First-principles data

Q: What does r²SCAN give for a thin (001)-oriented layer of FeAs (about 9 Å thick, with P for the outermost As)?
A: The magnetic moment per atom is 0.9 μB per atom.

Q: What does r²SCAN give for V4O2H7F (P1, #1)?
A: The magnetic moment per atom is 0.6 μB per atom.